Simulation summary

- wurtzite beryllium oxide, F dopant on an O site (F_O), spin magnetic moments of 0 and 1 μB in charge states +1 and 0, respectively: DD-r²SCAN (remark: one charge is never the lowest (negative U); the carrier changes its orbital on the way; from an extrapolated curve; such barriers missed their lab check, and real ones can be far lower) classical electron capture barrier at charge +1 from the configuration coordinate diagram 0.01 eV, electron capture barrier from Marcus theory (initial charge state +1) 0.02 eV
- amorphous 2:1:2 indium-gallium-zinc oxide, O atom (bonded to 2 In and 2 Zn; 3.43 Å from the defect) at an O vacancy with one H 2.9 Å away (charge -1; as H on metal; the missing O was bonded to 2 Ga and 1 Zn; the metals nearest to the vacant site are In at 2.1 Å, In at 2.1 Å, Zn at 2.2 Å, Zn at 3.3 Å and Ga at 3.4 Å): HSE06 on r²SCAN geometries (remark: such values missed their lab check; a learned potential made the glass; it may ionize in a larger cell; metals trap two of the electrons, and in HSE06 such forms are almost never as stable as charge +1; includes a lasting rearrangement of the glass) ¹⁷O quadrupolar coupling constant C_Q -2.69 MHz
- amorphous In-Ga-Zn oxide (In:Ga:Zn = 3:1:2), In atom (with a share of the trapped electrons; neighbours O at 2.12, 2.23, 2.33, 2.47 and 2.53 Å; nearest metal In at 3.02 Å; 4.18 Å from the defect) at interstitial H (charge -1; as a hydroxyl; nearest metals Zn at 2.4 Å, Zn at 2.5 Å, Ga at 2.9 Å, Ga at 3.2 Å and In at 3.3 Å): r2SCAN meta-GGA (remark: a learned potential made the glass; it may ionize in a larger cell; metals trap two of the electrons, and in HSE06 such forms are almost never as stable as charge +1; includes a lasting rearrangement of the glass) excess s-electron population in the atomic sphere over that of the same atom in the absence of the defect 0.13
- inverse spinel zinc orthostannate (No. 91), Li dopant on a Zn site (Li_Zn), 4a site, CN = 6 (O), d_avg = 2.12 Å: HSE06 hybrid DFT (remark: not checked against measurements) most positive stable charge 1 e, lowest value of q among the stable charge states -1 e
- a-SnO2, one He atom, at one cell's bottleneck, in a ring of 4 Sn and 4 O atoms, centred 1.56 Å from the nearest atom of the undisturbed glass, closest contacts He to O 1.96 Å and He to O 1.98 Å, at the transition state: r²SCAN+rVV10 (remark: a learned potential made the glass) QTAIM charge of He -0.04 e, maximum atomic displacement of the glass 0.45 Å, energy cost of deforming the glass 0.48 eV
- beta-Ga2O3 (010) (clean surface), O atom (in ClMoO2; bonded to Mo, and to Ga of the surface) of reacted MoO2Cl2 (split into ClMoO2 (on Ga and O) and Cl (on Ga)), at a coverage of 0.73/nm²: HSE06 ΔSCF on r²SCAN+rVV10 geometries (remark: its lab check passed, but had no case like this; the surface is metastable, as it has a lower form; other products may be lower) EB(O 1s) (adsorbate-free surface E_vac = 0, calibrated to one experimental line) 537.04 eV, ΔBE(O 1s) vs. the substrate peak 0.75 eV
- clean Pt(111), F atom (bonded to Pt of the surface) of adsorbed atomic F, at a coverage of 0.94/nm²: PBEsol ΔSCF on r²SCAN+rVV10 geometries (remark: its lab check passed, but had no case like this) EB(F 1s) (EF = 0, calibrated to one experimental line) 681.50 eV
- Al(CH3)2 adsorbed on Al-terminated γ-TiAl(110) precovered with 7.3 I per nm², 1.37 nm² cell: rev-vdW-DF2 (remark: this method missed its lab check on clean surfaces; the surface itself rearranges; the layer rearranges into a lower form than its reference; an adsorbed state may be short-lived; the layer has a lower arrangement that the search missed; the search may have missed a lower arrangement of the layer; may include a further rebuilding of the surface) formation energy (reference species: Al(s), CH4(g), H2(g)) 0.79 eV
- ordered Mg0.5Zn0.5Se (No. 115), Na dopant on a Zn site (Na_Zn), atomically ordered alloy: r²SCAN+rVV10 with HSE06 band edges + a polaron self-interaction correction (remark: the host's gap may be too narrow; this method missed its lab check) (0/-) acceptor level above the valence band 0.67 eV, (0/-) acceptor level below the conduction band 2.27 eV
- Ga-Zn-O in the amorphous phase (Ga:Zn at. ratio 1:5), Ga atom (neighbours O at 1.81, 1.86, 1.86 and 1.87 Å; nearest metal Zn at 2.73 Å), quenched, defect-free, sample ID 6: HSE06 ΔSCF on r²SCAN geometries (remark: not checked against measurements; a learned potential made the glass) Ga 2p core-level shift (CLS) from the mean Ga binding energy in the pristine film 0.08 eV
- hydroxylated monoclinic ZrO2(001), with 7.5 bridging OH per nm², surface O atom (bonded to 2 Zr, and to Al of the adsorbate; 0.2 Å below the adsorbate-free surface's top heavy atom) beside the adsorbed product of the step O-H* + AlMe2Cl → O-AlMeCl* + CH4, coverage 0.93 per nm²: HSE06 ΔSCF on r²SCAN+rVV10 geometries (remark: its lab check passed, but had no case like this; the product may have lower forms) EB(O 1s) (adsorbate-free surface E_vac = 0, calibrated to one experimental line) 535.49 eV, ΔBE(O 1s) vs. the substrate peak 0.44 eV
- clean tetragonal W2N(001) with the β-Mo2N structure, ordered monolayer of the carboxylic acid C5H10O2 (R-COOH → RCOO* + ½ H2, R = butyl), areal density 3.64 nm⁻², 2-molecule supercell: rev-vdW-DF2 number of gauche dihedrals in the tail chains 0 per cell, number of adsorbate–surface bonds averaged over the molecules 2 per molecule, average length of the bonds between the molecule's oxygen and surface tungsten 2.11 Å
- zinc-blende InP (F-43m), P on In's site, net spin 0 μB at charge +2 and 1 μB at charge +1: HISS configuration coordinate displacement ΔQ for the +2/+1 transition 4.26 amu^½ Å, largest shift in atomic position between the relaxed +2 and +1 charge states 0.37 Å
- ZrSSe on ZrS2 with the Se plane at the interface (Se-Zr-S upward), sliding from AbC AbC to AbC BcA stacking, stacking listed bottom to top, anions in uppercase, layers strained to a common in-plane lattice constant: DFT-LDA (remark: not checked against measurements; the LDA lacks long-range dispersion) E_bind in the AbC AbC stacking 14.03 meV/Å²
- S/Mo(110) at a coverage of 1.2 atoms/nm², recoil ejection of Mo from the surface, outward normal kick, Mo site with 10 Mo-Mo and 1 Mo-S bonds to the surface, 1.66 Å down from the uppermost atom, 0.84 nm² surface cell at 0 K: r²SCAN+rVV10 on r²SCAN geometries (remark: the same calculation in r2SCAN missed its lab check on differences between elements' cohesive energies) unrelaxed removal energy of neutral Mo (all atoms fixed) 7.72 eV
- α-quartz SiO2 (P3221), Mg on Si's site next to interstitial Li, charge -1, atom: Li with 4 O at 1.86 to 2.06 Å, part of the defect: PBEsol ΔSCF on r²SCAN geometries (remark: such values missed their lab check, which had only other elements) Li 1s core-level binding energy shift relative to interstitial Li in charge state +1 -2.95 eV
- a-As2Se3, one NH3 molecule, at the minimum-energy site of one simulation cell, centre 2.56 Å from the closest atom of the guest-free glass, closest contact N···As = 2.50 Å: rev-vdW-DF2 on r²SCAN+rVV10 geometries (remark: not checked against measurements; a learned potential made the glass) E(host + dissolved gas) − E(host) − E(free gas) -0.54 eV
- W(NtBu)2(NMe2)2 adsorbed on Ge(100)-(2×1), with one OH and one H on each dimer, and every OH on the same side of the row, non-dissociative adsorption, θ = 0.39 nm⁻²: ωB97M-V//r²SCAN+rVV10 (remark: not checked against measurements) ΔE_ads (negative means binding) -0.94 eV
- OH-terminated amorphous HfO2 (6.7 OH nm⁻²), band of the bend of OH bonded to two Hf (the highest in wavenumber of 5 such; one mode per cell) at the reacting site before the step O-H* + MoO2Cl2 → O-MoO2Cl* + HCl, cell area 1.2 nm²: rev-vdW-DF2 (remark: not checked against measurements; one small patch, and a learned potential made the glass) IR band intensity per simulation cell (electric field along the surface normal) 11 km/mol
- CH3OH(ads) → CH2OH(ads) + H(ads) on Al-terminated NiAl(100): rev-vdW-DF2 (remark: not checked against measurements) reaction energy with each species adsorbed separately -0.63 eV
- wet-etch step in which HF in water breaks the Si-Ge bond of the SiGe cluster model SiH2(GeH3)-GeH3, 6 additional explicit water molecules, 1 M etchant, associative mechanism: LC-ωPBE-D3(BJ)/SMD//B3LYP-D4 (remark: this method missed its lab check; rough, as its top isn't a saddle; ωB97M-V's barriers for Ge and SiGe are far above those from measured etch rates) largest free energy barrier at 25 °C measured from the reactants or any preceding minimum 110.6 kJ/mol, common logarithm of the transition-state theory (TST) rate per bond per second in 1 molar etchant at 25 °C -6.6
- monoclinic (P21/c) ZrO2 with La on 6.25% of the cation sites, Sc on 6.25% of the cation sites and compensating vacancies on 3.12% of the O sites, stress-free, one quasi-random Zr28La2Sc2O62 cell: HSE06 on r²SCAN+rVV10 geometries (remark: not checked against measurements; a more distorted form of the stress-free polar phase is lower) ΔE_HOMO relative to the polar Pca2_1 phase, aligned at the anions -0.12 eV, CBO with respect to the polar Pca21 phase, aligned at the anions 0.27 eV
- amorphous In-Ga oxide (In:Ga = 3:1), In atom (bonded to 5 O; to 6 O without the defect; 2.36 Å from the defect) at an O vacancy holding one H (charge +1; as H on metal; the missing O was bonded to 4 In; nearest metals In at 2.2 Å, In at 2.3 Å, In at 2.3 Å, In at 2.4 Å and In at 3.6 Å): r2SCAN meta-GGA (remark: not checked against measurements; a learned potential made the glass; without the cell's charged background, about 0.2 eV higher per unit of positive charge; with the core hole its sign may differ) initial-state indium 1s core-electron binding energy minus its mean value in the film without defects 0.43 eV, ΔEB(In 1s, initial state) with respect to the same site in the defect-free cell 0.49 eV
- BiSbTe3 (No. 10), Cu dopant on a Bi site (Cu_Bi), atomically ordered alloy: DD-RSH-CAM + a hydrogenic model with r²SCAN's band mass (remark: an unsure finite-size correction; spin-orbit coupling matters here, and is left out; less sure for a partly filled d or f shell; this method missed its lab check) (0/-) acceptor level above the valence band 0.00 eV, (0/-) acceptor level below the conduction band 0.47 eV, (-/2-) double acceptor level above the valence band 0.00 eV, (-/2-) double acceptor level below the conduction band 0.47 eV